compound	space group	case	method	remark	result
silicon	-	substitutional Co, charge -2, spin 3/2, about Td symmetry, nucleus: Co with 4 Si at 2.31 Å, part of the defect and with the most spin	HSE06	transition-metal guests' couplings missed their lab check; sensitive to the k-mesh; the orbital term is left out, and may be large	one-third of the trace of the ⁵⁹Co hyperfine tensor -63.4 MHz; anisotropic ⁵⁹Co hyperfine parameter b (A∥ = a + 2b) 0.00 MHz
a-In–Ga–Zn–O with cation ratio In:Ga:Zn = 2:1:1	-	O atom (neighbours Ga at 1.96 Å (which has 5 O), In at 2.03 Å (5 O), In at 2.18 Å (5 O), In at 2.35 Å (6 O)), non-defective cell, melt-quench realization 1, spectrum broadened by 1 eV, photon energies calibrated using the experimental ZnO peak	r2SCAN with a full core hole	not checked against measurements; a learned potential made the glass	O K-edge σ_abs at peak 1 of 5 0.76 Mb; absolute height of the 2nd of 5 peaks in the oxygen K-edge absorption spectrum 0.88 Mb; O K-edge XANES peak cross-section (peak 3 of 5) 0.85 Mb; maximum cross-section of the 4th of 5 peaks in the O K-edge absorption spectrum 0.72 Mb; maximum cross-section of the 5th of 5 peaks in the O K-edge absorption spectrum 0.47 Mb
amorphous Ta2O5 surface bearing 4.7 OH groups per nm²	-	reaction C4H12NOSi* + H2O → C4H13NOSi + OH* at a full inhibitor layer of bis(dimethylamino)dimethylsilane (bound by SiMe2(NMe2)2 + H* → SiC4H12N* + C2H7N; 3.1 per nm²), simulation cell cross-section 1.27 nm²	r2SCAN+rVV10	this method missed its lab check on layers' densities and losses; one patch of a glass that a learned potential made; the slab has a lower form	ΔE, separated reactants → adsorbed products 0.49 eV; ΔE, separated reactants → separated products 1.19 eV; product desorption energy 0.71 eV
tetragonal (P42/nmc) ZrO2 with Ce on 6.25% of the cation sites, with the dopants filling adjacent cation planes in turn, normal to the polar phase's c axis	-	stress-free, Zr30Ce2O64 cell	PBEsol	the same calculation in r2SCAN+rVV10 missed its lab check	energy difference from the polar Pca2_1 phase, E − E(Pca2_1) 12.0 meV per formula unit
Mo(110) (clean surface)	-	HfCl4 adsorbed on a full inhibitor layer of aniline (bound by aniline → C6H6N* + ½ H2; 2.6 per nm²), less one molecule per cell,, 1.54 nm² slab cell, gas phase at 10 Pa	transition-state theory on rev-vdW-DF2//r2SCAN+rVV10	not checked against measurements; with estimated vibrations	log10 of the equilibrium fractional coverage by the intact molecule at 250 °C, ignoring reactions 0.0
atom of sulfur in place of silicon at the coincidence boundary between Si-terminated (111) CoSi2 and N-terminated (0001) TaN of the WC structure type	-	area per solute 0.86 nm², supercell with 7:12 surface cells, rotation angle 10.9°, in-plane strains in TaN of -2.2% and -2.2%	RPBE	the same calculation in r2SCAN missed its lab check; an idealized interface, with no sites tried inside the TaN; a lower structure may exist; the clean interface may be only metastable; the conductor would break within itself first; the fracture surfaces are metastable	Rice-Wang strengthening energy per solute atom (positive = strengthening, negative = embrittling), solute remaining on the CoSi2 surface -1.30 eV
polar orthorhombic (space group No. 29) Hf0.5Zr0.5O2 co-substituted with Y (12.5% of cation sites) and Ti (6.25% of cation sites) plus compensating O-site vacancies (3.12% of O sites)	-	zero external stress, random alloy modelled by one Hf13Zr13Y4Ti2O62 SQS	r2SCAN+rVV10	not checked against measurements	average ion-clamped dielectric constant ε_∞ 4.83
α-AlF3(01-12) at its sixfold site	-	ligand transfer F* + AlCl(CH3)2 → Cl* + AlF(CH3)2, which hands Cl to a top Al atom (originally bonded to 6 F), 1.92 nm² cell	rev-vdW-DF2//r2SCAN+rVV10	r2SCAN+rVV10 missed its lab check on barriers; a higher saddle may lie on the way; a lower path may exist	intrinsic barrier from the adsorbed state 1.17 eV; energy of the TS referenced to the separated reactants -0.75 eV; reverse reaction barrier with the products still adsorbed 1.62 eV; E_a,overall (largest rise from any state to a later one, incl. desorption) 2.47 eV
initially bare amorphous HfO2 surface after substitution of 2 Br for each of 5.0 O atoms per nm²	-	reaction O(surface) + 2 HBr(g) → 2 Br(surface) + H2O(g), 1.20 nm^2 surface supercell	RPBE//r2SCAN+rVV10	not checked against measurements; a rebuilt layer, which a real surface needn't reach; one patch of a glass that a learned potential made	integral reaction energy at this coverage, averaged from zero coverage -0.60 eV; incremental reaction energy, averaged from 2.5 per nm² up to this coverage -0.27 eV
amorphous In-Ga-Zn oxide (In:Ga:Zn = 10:1:1)	-	In atom (neighbours O at 2.06, 2.12, 2.17, 2.20, 2.35 and 2.43 Å; nearest metal In at 3.25 Å; 5.93 Å from the defect) at an O vacancy holding one H (charge 0; as H on metal; the missing O was bonded to 4 In; nearest metals In at 1.9 Å, In at 2.3 Å, Zn at 2.6 Å, In at 2.8 Å and In at 2.9 Å)	r²SCAN	not checked against measurements; a learned potential made the glass; it may ionize in a larger cell; this method's Ga and In couplings were 30 to 70% too small in two measured radicals; the isotropic part lacks core polarization; this form is never the stable one in HSE06	isotropic hyperfine interaction with the indium-115 nucleus 114 MHz; principal ¹¹⁵In hyperfine coupling constant of least magnitude 111 MHz; intermediate-magnitude principal value of the ¹¹⁵In hyperfine tensor 112 MHz; largest-magnitude principal value of the ¹¹⁵In hyperfine tensor 120 MHz
CHCHCHCHC(a) → CHCHCHCH(a) + C(a) on the Si-terminated (111) face of the C54 polymorph of TiSi2	-	-	harmonic transition-state theory on rev-vdW-DF2	this method missed its lab check on barriers; the surface itself rearranges	log10 of the forward rate constant in s⁻¹ at 200 °C 2.9; log10 of the forward rate constant in s⁻¹ at 300 °C 4.5; log10 of the forward rate constant in s⁻¹ at 400 °C 5.7; log10(k_rev/s⁻¹) at 300 °C, per site at unit coverages 5.6
the gas-phase dissociation InF(OH)2⁺ → In(OH)2 + F⁺	-	-	ωB97M-V//ωB97X-D3(BJ)	not checked against measurements	dissociation energy D_0 11.34 eV
the reaction AlCl3* → AlCl2* + Cl* on Al-terminated θ-CuAl2(001) precovered with 15.7 Al per nm²	-	1.46 nm² cell	r2SCAN+rVV10//rev-vdW-DF2	the same calculation in rev-vdW-DF2 missed its lab check on clean surfaces' barriers	transition-state energy relative to the adsorbed reactant 0.28 eV; saddle-point energy with respect to the gaseous reactant -1.53 eV; ΔΔE_TS (covered − clean, each vs. gas phase) -0.06 eV
wurtzite GaN with Sc on 12.5% of the cation sites	-	stress-free, one quasi-random Ga42Sc6N48 cell, lowest unconstrained path found for polarization reversal in 48 formula units	HSE06 on r2SCAN+rVV10 geometries	not checked against measurements	polarization reversal barrier 96.9 meV per formula unit
triclinic ordered Hf0.5Zr0.5O2	No. 2	B-on-Zr substitution, atomically ordered alloy, each species in equilibrium with its pure elemental phase	rev-vdW-DF2 with HSE06 band edges	not checked against measurements	formation energy for E_F in the middle of the band gap 5.27 eV; equilibrium charge state for a mid-gap Fermi level -1 e
α-alumina	No. 167	C-on-Al substitution, charge -1, atom: O with 1 C at 1.50 Å and 3 Al at 1.94 to 2.12 Å, 1.5 Å from the defect	r²SCAN	-	ground-state partial charge on oxygen from Bader analysis -1.40 e; Δq_Bader(O) relative to the pristine bulk 0.27 e